ωB97M-V//ωB97X-D3(BJ) gives the gas-phase dissociative ionization e⁻ + GaMe(O2CH) → Ga(O2CH)⁺ + CH3 + 2 e⁻ (remark: not checked against measurements) a thermodynamic threshold energy at 0 K of 10.35 eV.
PBE0-D3(BJ)//ωB97X-D3(BJ) gives the gas-phase ion-pair process e⁻ + GaCl(NH2)2 → GaCl(NH2)⁺ + NH2⁻ + e⁻ (remark: not checked against measurements) a thermodynamic threshold energy at 0 K of 10.56 eV.
B2GP-PLYP-D3(BJ)//ωB97X-D3(BJ) gives the gas-phase dissociative ionization e⁻ + Mo(OH)4 → Mo(OH)3 + OH⁺ + 2 e⁻ (remark: not checked against measurements) a thermodynamic threshold energy at 0 K of 16.55 eV.
PBE0-D3(BJ)//ωB97X-D3(BJ) predicts that the gas-phase dissociative ionization e⁻ + tBuBr → tBu⁺ + Br + 2 e⁻ (parent molecule: tert-butyl bromide) has a thermodynamic threshold energy at 0 K of 9.59 eV.
r2SCAN-D4//ωB97X-D3(BJ) gives GaF(OH)⁻ formation through loss of neutral OH in DEA to gaseous GaF(OH)2 (remark: not checked against measurements) a thermodynamic threshold energy at 0 K of 1.75 eV.
B2GP-PLYP-D3(BJ)//ωB97X-D3(BJ) predicts that the gas-phase dissociative electron attachment e⁻ + RhCp(C2Me2)(CO) → RhCp(C2Me2)⁻ + CO (C2Me2: 2-butyne) (remark: not checked against measurements) has a thermodynamic threshold energy at 0 K of 0.91 eV.
B2GP-PLYP-D3(BJ)//ωB97X-D3(BJ) gives the gas-phase DEA reaction ReI3 + e⁻ → ReI2 + I⁻ (remark: not checked against measurements) a thermodynamic threshold energy at 0 K of -0.54 eV.
PBE0-D3(BJ)//ωB97X-D3(BJ) gives the gas-phase EI fragmentation pathway AsOBr2 + e⁻ → AsOBr + Br⁺ + 2e⁻ (remark: not checked against measurements) a thermodynamic threshold energy at 0 K of 12.79 eV.
ωB97M-V//ωB97X-D3(BJ) gives the gas-phase dissociative ionization e⁻ + BMe2(OtBu) → BMe2⁺ + OtBu + 2 e⁻ (remark: not checked against measurements) a thermodynamic threshold energy at 0 K of 11.69 eV.
PBE0-D3(BJ)//ωB97X-D3(BJ) gives the gas-phase dissociative ionization e⁻ + RuCp(CO)2 → RuCp(CO)⁺ + CO + 2 e⁻ (remark: not checked against measurements) a thermodynamic threshold energy at 0 K of 8.94 eV.
ωB97M-V//ωB97X-D3(BJ) gives the gas-phase dissociative electron attachment e⁻ + Se(SiMe3)2 → Se(SiMe3)⁻ + SiMe3 (remark: not checked against measurements) a thermodynamic threshold energy at 0 K of 1.20 eV.
r2SCAN-D4//ωB97X-D3(BJ) predicts that the reaction MoF2(NH2)(g) + e⁻ → MoF(NH2)⁺(g) + F(g) + 2e⁻ (remark: not checked against measurements) has a thermodynamic threshold energy at 0 K of 13.16 eV.
ωB97M-V//ωB97X-D3(BJ) gives the gas-phase dissociative electron attachment e⁻ + RuCpH(CO) → RuH(CO)⁻ + Cp (remark: not checked against measurements; a ground state's spin is unsure) a thermodynamic threshold energy at 0 K of 2.74 eV.
PBE0-D3(BJ)//ωB97X-D3(BJ) gives the gas-phase dissociative ionization e⁻ + SiO2 → SiO⁺ + O + 2 e⁻ (remark: not checked against measurements) a thermodynamic threshold energy at 0 K of 15.70 eV.
r2SCAN-D4//ωB97X-D3(BJ) predicts that electron-impact ion-pair formation from gas-phase TiClBr giving TiBr⁺ and Cl⁻ (remark: not checked against measurements; an electronic state is unsure) has a thermodynamic threshold energy at 0 K of 8.45 eV.
B2GP-PLYP-D3(BJ)//ωB97X-D3(BJ) predicts that the gas-phase DEA reaction CoCl(OH) + e⁻ → Co(OH) + Cl⁻ (remark: not checked against measurements) has a thermodynamic threshold energy at 0 K of 1.11 eV.
CCSD(T)//ωB97X-D3(BJ) predicts that the gas-phase dissociative ionization e⁻ + SiH3(NHtBu) → SiH3 + NHtBu⁺ (rearranged) + 2 e⁻ (remark: not checked against measurements) has a thermodynamic threshold energy at 0 K of 9.15 eV.
ωB97M-V//ωB97X-D3(BJ) predicts that the gas-phase ion-pair formation e⁻ + GeH2(NMe2)2 → GeH(NMe2)2⁺ + H⁻ + e⁻ (remark: not checked against measurements) has a thermodynamic threshold energy at 0 K of 8.49 eV.
CCSD(T)//ωB97X-D3(BJ) gives the gas-phase ion-pair formation e⁻ + MgF2 → MgF⁺ + F⁻ + e⁻ (remark: not checked against measurements) a thermodynamic threshold energy at 0 K of 10.50 eV.
r2SCAN-D4//ωB97X-D3(BJ) predicts that the gas-phase dissociative ionization e⁻ + GaMe2(OMe) → GaMe(OMe)⁺ + CH3 + 2 e⁻ (remark: not checked against measurements) has a thermodynamic threshold energy at 0 K of 9.61 eV.
r2SCAN-D4//ωB97X-D3(BJ) predicts that the gas-phase dissociative ionization e⁻ + InMe(vinyl) → InMe⁺ + C2H3 + 2 e⁻ (remark: not checked against measurements) has a thermodynamic threshold energy at 0 K of 8.66 eV.
r2SCAN-D4//ωB97X-D3(BJ) gives the gas-phase dissociative electron attachment e⁻ + Al(iBu) → Al + iBu⁻ (remark: not checked against measurements) a thermodynamic threshold energy at 0 K of 2.63 eV.
PBE0-D3(BJ)//ωB97X-D3(BJ) predicts that the reaction SiH3(NH2)(g) + e⁻ → SiH2(NH2)⁺(g) + H(g) + 2e⁻ (remark: not checked against measurements) has a thermodynamic threshold energy at 0 K of 10.43 eV.
r2SCAN-D4//ωB97X-D3(BJ) gives the dissociative attachment of a free electron to TaO2Cl (gas phase, products TaOCl⁻ and O) (remark: not checked against measurements) a thermodynamic threshold energy at 0 K of 5.30 eV.
ωB97M-V//ωB97X-D3(BJ) gives the gas-phase dissociative electron attachment e⁻ + AsCl2Br → AsCl2⁻ + Br (remark: not checked against measurements; a ground state's spin is unsure) a thermodynamic threshold energy at 0 K of 0.72 eV.
PBE0-D3(BJ)//ωB97X-D3(BJ) gives CHF2⁻ formation through loss of neutral CH2F in DEA to gaseous CH2FCHF2 (parent molecule: 1,1,2-trifluoroethane) (remark: not checked against measurements) a thermodynamic threshold energy at 0 K of 3.34 eV.
ωB97M-V//ωB97X-D3(BJ) predicts that the gas-phase dissociative electron attachment e⁻ + tfac → CH3C(O)CHCCF3 + O⁻ (parent molecule: the neutral radical of the trifluoroacetylacetonato ligand) (remark: not checked against measurements) has a thermodynamic threshold energy at 0 K of 4.05 eV.
B2GP-PLYP-D3(BJ)//ωB97X-D3(BJ) gives the gas-phase dissociative electron attachment e⁻ + BiPh2 → BiPh⁻ + Ph (remark: not checked against measurements) a thermodynamic threshold energy at 0 K of 1.03 eV.
PBE0-D3(BJ)//ωB97X-D3(BJ) gives the gas-phase dissociative ionization e⁻ + HfF(NH3) → HfF⁺ + NH3 + 2 e⁻ (remark: not checked against measurements) a thermodynamic threshold energy at 0 K of 8.07 eV.
ωB97M-V//ωB97X-D3(BJ) predicts that the gas-phase dissociative electron attachment e⁻ + InMe2(NMe2) → InMe(NMe2)⁻ + CH3 (remark: not checked against measurements) has a thermodynamic threshold energy at 0 K of 1.16 eV.
B2GP-PLYP-D3(BJ)//ωB97X-D3(BJ) predicts that the gas-phase dissociative electron attachment e⁻ + Zr(OMe)4(CO) → Zr(OMe)4⁻ + CO (remark: not checked against measurements) has a thermodynamic threshold energy at 0 K of 0.73 eV.
CCSD(T)//ωB97X-D3(BJ) gives the dissociative attachment of a free electron to SnH3(SiH3) (gas phase, products SnH2(SiH3)⁻ and H) (remark: not checked against measurements) a thermodynamic threshold energy at 0 K of 0.97 eV.